First-principles data

Task: estimate the DFT (r2SCAN) result for Ir2PtPdSi4 [Pm] (with the lattice vectors of Ir2PtCoSi4).
Answer: theoretical E_gap 0.0 eV

Q: What does DFT (PBEsol) give for Sr2AlTaO6 (strontium aluminum tantalate) [P4/mmm] (under biaxial strain of -0.75% in the (110) plane)?
A: The theoretical E_gap is 1.0 eV.